Simulation summary

Formula; System; Functional; Remark; Initial-state O 1s core-level binding energy shift relative to the O average in the defect-free film [eV]; Initial-state O 1s core-level binding energy shift relative to the same atom in the defect-free structure [eV]
non-crystalline In-Ga oxide of metal composition In:Ga = 1:5; "O atom (bonded to 1 In and 2 Ga; 3.84 Å from the defect) at interstitial H (charge -1; as H on metal; nearest metals Ga at 1.6 Å, Ga at 2.9 Å, In at 3.4 Å, In at 3.4 Å and Ga at 3.5 Å)"; DFT (r2SCAN); "not checked against measurements; a learned potential made the glass; usually not the lowest form at this charge; without the cell's charged background, about 0.2 eV higher per unit of positive charge; with the core hole its sign may differ"; 0.38; 0.02
amorphous In-Ga-Zn-O (In:Ga:Zn = 2:3:1); "O atom (bonded to 3 In and 1 Zn; 3.32 Å from the defect) at an O vacancy holding one H (charge +1; as H on metal; the missing O was bonded to 3 In; nearest metals In at 2.0 Å, In at 2.1 Å, In at 2.4 Å, Ga at 3.1 Å and Zn at 3.3 Å)"; DFT (r2SCAN); "not checked against measurements; a learned potential made the glass; without the cell's charged background, about 0.2 eV higher per unit of positive charge; with the core hole its sign may differ"; 0.18; 0.12
non-crystalline In-Zn oxide of metal composition In:Zn = 5:1; "O atom (bonded to 3 In and 1 Zn; 2.70 Å from the defect) at an O vacancy holding one H (charge -1; as H on metal; the missing O was bonded to 4 In; nearest metals In at 2.0 Å, In at 2.2 Å, In at 2.3 Å, In at 2.4 Å and Zn at 3.3 Å)"; DFT (r2SCAN); "not checked against measurements; a learned potential made the glass; it may ionize in a larger cell; metals trap two of the electrons, and in HSE06 such forms are almost never as stable as charge +1; without the cell's charged background, about 0.2 eV higher per unit of positive charge; with the core hole its sign may differ"; 0.05; 0.01
amorphous In-Ga-Zn-O (In:Ga:Zn = 3:1:1); "O atom (neighbours In at 2.09 Å (which has 6 O), In at 2.12 Å (5 O), In at 2.23 Å (5 O), In at 2.53 Å (5 O); 2.55 Å from the defect) at interstitial H (charge -1; as H on metal; nearest metals In at 1.8 Å, In at 2.0 Å, Ga at 3.2 Å, Zn at 3.3 Å and Ga at 3.5 Å)"; DFT (r2SCAN); "not checked against measurements; a learned potential made the glass; usually not the lowest form at this charge; without the cell's charged background, about 0.2 eV higher per unit of positive charge; with the core hole its sign may differ"; -0.56; -0.49
amorphous In-Ga-Zn-O (In:Ga:Zn = 4:1:1); "O atom (bonded to 3 In and 1 Ga; 3.29 Å from the defect) at interstitial H (charge +1; as a hydroxyl; nearest metals Ga at 2.6 Å, In at 2.6 Å, In at 2.8 Å, In at 3.0 Å and In at 3.3 Å)"; DFT (r2SCAN); "not checked against measurements; a learned potential made the glass; the structure isn't a minimum in HSE06; includes a lasting rearrangement of the glass; without the cell's charged background, about 0.2 eV higher per unit of positive charge; with the core hole its sign may differ"; 0.65; 0.15
low-density a-InGaZnO4 (ρ = 5.53 g/cm³); "O atom (bonded to 3 Ga; 2.68 Å from the defect) at two interstitial H from a split H2 (charge 0; as one H on metal and a hydroxyl; the metals nearest to either H are Zn at 1.7 Å, Zn at 1.7 Å, Zn at 2.3 Å, Ga at 2.4 Å and Ga at 2.6 Å)"; DFT (r2SCAN); "not checked against measurements; a learned potential made the glass; with the core hole its sign may differ"; -0.14; 0.01
amorphous In-Ga-Zn oxide (In:Ga:Zn = 1:4:1); "O atom (neighbours Ga at 1.94 Å (which has 5 O), In at 2.13 Å (5 O), Ga at 2.15 Å (5 O), In at 2.18 Å (6 O); 2.41 Å from the defect) at an O vacancy holding one H (charge +1; as H on metal; the missing O was bonded to 1 In, 2 Ga and 1 Zn; nearest metals Ga at 1.8 Å, Zn at 2.1 Å, Ga at 2.3 Å, In at 2.4 Å and Ga at 3.5 Å)"; DFT (r2SCAN); "not checked against measurements; a learned potential made the glass; without the cell's charged background, about 0.2 eV higher per unit of positive charge; with the core hole its sign may differ"; 0.54; 0.39
amorphous In-Zn oxide (In:Zn = 1:5); "O atom (bonded to 4 Zn; 3.48 Å from the defect) at interstitial H (charge -1; as a hydroxyl; nearest metals Zn at 2.4 Å, Zn at 2.5 Å, Zn at 2.7 Å, Zn at 2.8 Å and Zn at 2.8 Å)"; DFT (r2SCAN); "not checked against measurements; a learned potential made the glass; it may ionize in a larger cell; metals trap two of the electrons, and in HSE06 such forms are almost never as stable as charge +1; without the cell's charged background, about 0.2 eV higher per unit of positive charge; with the core hole its sign may differ"; 0.02; -0.01